Calculated properties

Formula	Case	Theory	Remark	Result
gas-phase ligand-exchange reaction Si(CH$_3$)$_4$ + GeH$_4$ → SiH(CH$_3$)$_3$ + GeH$_3$CH$_3$	-	CCSD(T)//ωB97X-D3(BJ)	not checked against measurements; its basis overbinds saddles with such heavy atoms, so the barrier is probably too low	Δ‡H at 298 K (singlet PES, referenced to separated reactants) 341.2 kJ mol⁻¹
gas-phase reaction CoCp(CO)2 + SiH(OSiH3)3 → CoH(CO)2 + Si(OSiH3)3(cyclo[CHCHCHCHCH])	second reactant: a molecular model of a hydride; surface modeled: silica	PBE0-D3(BJ)//ωB97X-D3(BJ)	not checked against measurements; the saddle lies below the separated products	TS enthalpy relative to isolated reactants (triplet surface, T = 298 K) 123.9 kJ mol⁻¹
gas-phase silylation TaH3Cp2 + Si2H6 → TaH2(SiH3)Cp2 + SiH4	-	PBE0-D3(BJ)//ωB97X-D3(BJ)	not checked against measurements	Δ‡H at 298 K (singlet PES, referenced to separated reactants) 165.9 kJ mol⁻¹
the gas-phase protolysis RuCl4 + (CH3)2NNH2 → Ru(CH3N(CH3)NH)Cl3 + HCl	-	PW6B95-D3(BJ)//ωB97X-D3(BJ)	the same calculation in ωB97M-V missed its lab check on activation energies; a ground state's spin is unsure	Δ‡H at 298 K (singlet PES, referenced to separated reactants) -62.7 kJ mol⁻¹
homogeneous gas reaction Sn(CH$_3$)$_4$ + SiCl$_2$ → Sn(SiCl$_2$CH$_3$)(CH$_3$)$_3$ (bond insertion)	-	PW6B95-D3(BJ)//ωB97X-D3(BJ)	the same calculation in ωB97M-V missed its lab check on activation energies	Δ‡H at 298 K (singlet PES, referenced to separated reactants) 39.5 kJ mol⁻¹
gas-phase silylation Ni(EtCp)2 + SiH4 → Ni(EtCp)(SiH3) + EtCpH	EtCpH: 1-ethylcyclopentadiene	r2SCAN-D4//ωB97X-D3(BJ)	not checked against measurements; the saddle lies below the separated products	TS enthalpy relative to isolated reactants (triplet surface, T = 298 K) 130.4 kJ mol⁻¹
gas-phase ligand exchange MoCp2Cl2 + BH3 → MoHCp2Cl + BH2Cl	-	r2SCAN-D4//ωB97X-D3(BJ)	not checked against measurements	Δ‡H at 298 K (singlet PES, referenced to separated reactants) 34.1 kJ mol⁻¹
the gas-phase protolysis AlF3 + PH3 → Al(PH2)F2 + HF	-	ωB97M-V//ωB97X-D3(BJ)	this method missed its lab check on activation energies; the saddle lies below the separated products	Δ‡H at 298 K (singlet PES, referenced to separated reactants) 90.1 kJ mol⁻¹
abstraction reaction Hf(CH$_3$O)$_4$ + NH$_2$ → Hf(CH$_3$O)$_3$(HCHO) + NH$_3$ in the gas phase	-	ωB97M-V//ωB97X-D3(BJ)	this method missed its lab check on activation energies	298 K activation enthalpy for the doublet channel measured from the separated-reactant asymptote -20.1 kJ mol⁻¹
the gas-phase insertion W(CH3)6 + SiF2 → W(SiF2CH3)(CH3)5	-	PBE0-D3(BJ)//ωB97X-D3(BJ) (ωB97X-V for some structures)	the same calculation in ωB97M-V missed its lab check on activation energies	Δ‡H at 298 K (singlet PES, referenced to separated reactants) -6.4 kJ mol⁻¹
the gas-phase oxidative addition CoH(PF3)3 + CH3CH2I → CoH(C2H5)I(PF3)3	-	ωB97M-V//ωB97X-D3(BJ)	this method missed its lab check on activation energies; backside and radical paths weren't searched	Δ‡H at 298 K (singlet PES, referenced to separated reactants) 45.1 kJ mol⁻¹
the gas-phase protolysis GeHF3 + HF → GeF4 + H2	-	CCSD(T)//ωB97X-D3(BJ)	the same calculation in ωB97M-V missed its lab check on activation energies; its basis overbinds saddles with such heavy atoms, so the barrier is probably too low	Δ‡H at 298 K (singlet PES, referenced to separated reactants) 163.2 kJ mol⁻¹
gas-phase abstraction Ru(MeCp)2 + H → Ru(cyclo[C(CH2)CHCHCHCH])(MeCp) + H2	-	PBE0-D3(BJ)//ωB97X-D3(BJ)	the same calculation in ωB97M-V missed its lab check on activation energies	298 K activation enthalpy for the doublet channel measured from the separated-reactant asymptote 19.0 kJ mol⁻¹
the gas-phase protolysis MoI4 + HCl → MoClI3 + HI	-	PBE0-D3(BJ)//ωB97X-D3(BJ)	the same calculation in ωB97M-V missed its lab check on activation energies; part of the path wasn't followed, so the barrier may be higher	TS enthalpy relative to isolated reactants (triplet surface, T = 298 K) 34.4 kJ mol⁻¹
reaction of Sn(CH$_3$)$_2$F$_2$ with HF to form Sn(CH$_3$)F$_3$ and CH$_4$ in the gas phase	-	PW6B95-D3(BJ)//ωB97X-D3(BJ)	the same calculation in ωB97M-V missed its lab check on activation energies	Δ‡H at 298 K (singlet PES, referenced to separated reactants) 94.4 kJ mol⁻¹
reaction of TaH$_2$Br$_3$ with H$_2$ to form TaH$_3$Br$_2$ and HBr in the gas phase	-	r2SCAN-D4//ωB97X-D3(BJ)	the same calculation in ωB97M-V missed its lab check on activation energies; the saddle lies below the separated products	Δ‡H at 298 K (singlet PES, referenced to separated reactants) 143.1 kJ mol⁻¹
the gas-phase ligand exchange SiHBr3 + AlH3 → SiH2Br2 + AlH2Br	-	PW6B95-D3(BJ)//ωB97X-D3(BJ)	not checked against measurements	Δ‡H at 298 K (singlet PES, referenced to separated reactants) -6.1 kJ mol⁻¹
reaction of Sn(CH$_3$O)$_2$Cl$_2$ with CH$_3$OH to form Sn(CH$_3$O)$_3$Cl and HCl in the gas phase	-	r2SCAN-D4//ωB97X-D3(BJ)	the same calculation in ωB97M-V missed its lab check on activation energies; the saddle lies below the separated products	Δ‡H at 298 K (singlet PES, referenced to separated reactants) 26.0 kJ mol⁻¹
the gas-phase protolysis TaH3Cp2 + CH3SH → TaH3(CH3S)Cp + CpH	-	ωB97M-V//ωB97X-D3(BJ)	this method missed its lab check on activation energies; part of the path wasn't followed, so the barrier may be higher	Δ‡H at 298 K (singlet PES, referenced to separated reactants) 176.8 kJ mol⁻¹
vapor-phase ligand metathesis of PtCl₂(CO)₂ with Al(C₂H₅)₃ giving Pt(C₂H₅)Cl(CO)₂ and Al(C₂H₅)₂Cl	-	PW6B95-D3(BJ)//ωB97X-D3(BJ)	not checked against measurements	Δ‡H at 298 K (singlet PES, referenced to separated reactants) -13.8 kJ mol⁻¹
ligand-exchange reaction SiH$_2$(CH$_3$)[N(CH$_3$)$_2$] + SiH$_4$ → SiH$_3$N(CH$_3$)$_2$ + SiH$_3$CH$_3$ in the gas phase	-	PBE0-D3(BJ)//ωB97X-D3(BJ)	not checked against measurements	Δ‡H at 298 K (singlet PES, referenced to separated reactants) 240.0 kJ mol⁻¹
vapour-phase abstraction Al(CH$_3$CH(CH$_3$)O)(CH$_3$)$_2$ + H → Al(CH$_3$CH(CH$_2$)O)(CH$_3$)$_2$ + H$_2$	-	PBE0-D3(BJ)//ωB97X-D3(BJ)	the same calculation in ωB97M-V missed its lab check on activation energies	298 K activation enthalpy for the doublet channel measured from the separated-reactant asymptote 19.6 kJ mol⁻¹
reaction of WCl$_6$ with CH$_3$CH$_2$OH to form W(CH$_3$CH$_2$O)Cl$_5$ and HCl in the gas phase	-	PW6B95-D3(BJ)//ωB97X-D3(BJ) (ωB97X-V for some structures)	the same calculation in ωB97M-V missed its lab check on activation energies; part of the path wasn't followed, so the barrier may be higher	Δ‡H at 298 K (singlet PES, referenced to separated reactants) 65.9 kJ mol⁻¹
gas-phase reaction Hf(CH3O)(MeCp)2(CH3) + SiH(NH2)3 → HfH(CH3O)(MeCp)(CH3) + Si(NH2)3(cyclo[C(CH3)CHCHCHCH])	second reactant: a molecular model of a hydride on nitride; surface modeled: silicon nitride	PBE0-D3(BJ)//ωB97X-D3(BJ)	not checked against measurements; the saddle lies below the separated products; another of the model's groups binds in the highest saddle, which may lie too low	Δ‡H at 298 K (singlet PES, referenced to separated reactants) 147.3 kJ mol⁻¹
reaction of CrO$_2$Cl$_2$ with CH$_3$OH to form CrO$_2$(CH$_3$O)Cl and HCl in the gas phase	-	r2SCAN-D4//ωB97X-D3(BJ)	the same calculation in ωB97M-V missed its lab check on activation energies	Δ‡H at 298 K (singlet PES, referenced to separated reactants) 40.5 kJ mol⁻¹
oxidative addition of HBr to Rh(C$_2$H$_4$)$_2$(acac) in the gas phase, giving RhH(C$_2$H$_4$)$_2$(acac)Br	acac: acetylacetonate	PW6B95-D3(BJ)//ωB97X-D3(BJ)	the same calculation in ωB97M-V missed its lab check on activation energies; part of the path wasn't followed, so the barrier may be higher	Δ‡H at 298 K (singlet PES, referenced to separated reactants) 33.5 kJ mol⁻¹
the gas-phase protolysis AlH(CH3)Cl + H2 → AlH2Cl + CH4	-	ωB97M-V//ωB97X-D3(BJ)	this method missed its lab check on activation energies	Δ‡H at 298 K (singlet PES, referenced to separated reactants) 125.8 kJ mol⁻¹
reaction of WOCl$_4$ with CH$_3$SH to form WO(CH$_3$S)Cl$_3$ and HCl in the gas phase	-	PBE0-D3(BJ)//ωB97X-D3(BJ)	the same calculation in ωB97M-V missed its lab check on activation energies; the saddle lies below the separated products	Δ‡H at 298 K (singlet PES, referenced to separated reactants) 2.0 kJ mol⁻¹
gas-phase protolysis Ni(CH2CHCH2)Cp + (CH3)3CNH2 → Ni((CH3)3CNH)Cp + CH3CHCH2	-	PW6B95-D3(BJ)//ωB97X-D3(BJ)	the same calculation in ωB97M-V missed its lab check on activation energies	Δ‡H at 298 K (singlet PES, referenced to separated reactants) 78.5 kJ mol⁻¹
gas-phase ligand exchange Rh(hfac)(CO)2 + SiH2Cl2 → RhCl(CO)2 + SiH2ClOC(CF3)(CHC(CF3)(O))	hfac: hexafluoroacetylacetonate	r2SCAN-D4//ωB97X-D3(BJ)	not checked against measurements; the saddle lies below the separated products; a lower saddle may exist	Δ‡H at 298 K (singlet PES, referenced to separated reactants) 92.2 kJ mol⁻¹
reaction of BBr$_3$ with H$_2$O$_2$ to form BBr$_2$OOH and HBr in the gas phase	-	CCSD(T)//ωB97X-D3(BJ)	the same calculation in ωB97M-V missed its lab check on activation energies; its basis overbinds saddles with such heavy atoms, so the barrier is probably too low	Δ‡H at 298 K (singlet PES, referenced to separated reactants) 41.0 kJ mol⁻¹
gas-phase ligand-exchange reaction RuHF$_4$ + SiH$_4$ → RuH$_2$F$_3$ + SiH$_3$F	-	PW6B95-D3(BJ)//ωB97X-D3(BJ)	not checked against measurements; spin-contaminated	298 K activation enthalpy for the doublet channel measured from the separated-reactant asymptote 89.9 kJ mol⁻¹